Calculated properties

compound; case; theory; remark; solution energy (taking up bixbyite In2O3 and giving off rutile TiO2) [eV per In]; E_vac offset change vs. undoped film (dopant-side face − far face) [eV]
free-standing TiO₂ in the rutile structure (P42/mnm, (110) slab, thickness = 6 cation layers); 2×1 cell, bare, doped with 2 In for Ti and 1 O vacancy per 38 Å² cell, dopants in the second cation layer; r²SCAN on r²SCAN+rVV10 geometries; not checked against measurements; 1.179; -0.34